Calculated properties

At the r2SCAN+DMFT at 600 K with a fixed double counting, paramagnetic, with an assumed rate for phonons level, VFe3Al2 [P-3m1] (double counting: fixed, bands: r2scan, kelvin: 600) (remark: with mostly assumed scattering) shows a DMFT resistivity at 600 K of 124 μΩ-cm and a paramagnetic-state thermoelectric power at 600 K from dynamical mean-field theory of 30 uV/K.
According to r2SCAN+DMFT at 600 K with a fixed double counting, paramagnetic, with an assumed rate for phonons, Mn13Fe2 [P-1] has a DMFT resistivity at 600 K of 114 μΩ-cm and a paramagnetic-state thermoelectric power at 600 K from dynamical mean-field theory of -4 uV/K.
According to r2SCAN+DMFT at 600 K with a fixed double counting, paramagnetic, with an assumed rate for phonons, SmMn6Sn6 [P6/mmm] has a DMFT resistivity at 600 K of 217 μΩ-cm and a paramagnetic-state thermoelectric power at 600 K from dynamical mean-field theory of -1 uV/K.
At the r2SCAN+DMFT at 600 K with a fixed double counting, paramagnetic, with an assumed rate for phonons level, TbFe6Sn6 [Cmcm] shows a DMFT resistivity at 600 K of 185 μΩ-cm.
According to r2SCAN+DMFT at 600 K with a fixed double counting, paramagnetic, with an assumed rate for phonons, Fe5Ni4 [I4/mmm] has a DMFT resistivity at 600 K of 70 μΩ-cm and a paramagnetic-state thermoelectric power at 600 K from dynamical mean-field theory of 2 uV/K.
According to r2SCAN+DMFT at 600 K with a fixed double counting, paramagnetic, with an assumed rate for phonons, Ti4MoCo3 [P4/mmm] (double counting: fixed, bands: r2scan, kelvin: 600) (remark: with mostly assumed scattering) has a DMFT resistivity at 600 K of 56 μΩ-cm and a thermopower at 600 K from DMFT of -7 uV/K.
According to r2SCAN+DMFT at 600 K with a fixed double counting, paramagnetic, with an assumed rate for phonons, CrFeAs2 [Pnnm] has a DMFT resistivity at 600 K of 141 μΩ-cm and a thermopower at 600 K from DMFT of -18.8 uV/K.
At the r2SCAN+DMFT at 600 K, paramagnetic, with an assumed rate for phonons level, cubic BaFeO3 shows a DMFT resistivity at 600 K of 475 μΩ-cm and a thermopower at 600 K from DMFT of -4.4 uV/K.
According to r2SCAN+DMFT at 600 K with a fixed double counting, paramagnetic, with an assumed rate for phonons, MnFe2Ga3 [Cmmm] has a DMFT resistivity at 600 K of 159 μΩ-cm.
At the r2SCAN+DMFT at 600 K with a fixed double counting, paramagnetic, with an assumed rate for phonons level, Fe8Al2Si [C2/m] shows a DMFT resistivity at 600 K of 155 μΩ-cm and a thermopower at 600 K from DMFT of -9.7 uV/K.
At the r2SCAN+DMFT at 600 K with a fixed double counting, paramagnetic, with an assumed rate for phonons level, Fe2Al [P-3m1] shows a DMFT resistivity at 600 K of 109 μΩ-cm and a thermopower at 600 K from DMFT of -2.7 uV/K.
At the r2SCAN+DMFT at 600 K with a fixed double counting, paramagnetic, with an assumed rate for phonons level, TiCo6Ge6 [P6/mmm] (remark: with mostly assumed scattering) shows a DMFT resistivity at 600 K of 64.7 μΩ-cm and a paramagnetic-state thermoelectric power at 600 K from dynamical mean-field theory of 5 uV/K.
At the r2SCAN+DMFT at 600 K with a fixed double counting, paramagnetic, with an assumed rate for phonons level, CaMnGe [P4/nmm] shows a DMFT resistivity at 600 K of 712 μΩ-cm and a thermopower at 600 K from DMFT of 1.4 uV/K.
According to r2SCAN+DMFT at 600 K, paramagnetic, with an assumed rate for phonons, MgIrO4 [P2_1/c] (remark: with mostly assumed scattering) has a DMFT resistivity at 600 K of 193 μΩ-cm.
According to r2SCAN+DMFT at 600 K with a fixed double counting, paramagnetic, with an assumed rate for phonons, Mo5Mn [P4/mmm] (double counting: fixed, bands: r2scan, kelvin: 600) (remark: with mostly assumed scattering) has a DMFT resistivity at 600 K of 32.8 μΩ-cm.
At the r2SCAN+DMFT at 600 K, paramagnetic, with an assumed rate for phonons level, pyrochlore Bi2Ru2O7 shows a DMFT resistivity at 600 K of 178 μΩ-cm.